First-principles data

| Formula | Symmetry | Functional | Result |
|---|---|---|---|
| CsTlCo2Cl6 | C2/c, #15 | r²SCAN+U+rVV10 | abs(m_spin) on Co (SOC) 2.57 Bohr magnetons |
| MnIr4Al3 | I4/mmm, #139 | r²SCAN | abs(m_spin) on Mn (SOC) 3.83 Bohr magnetons |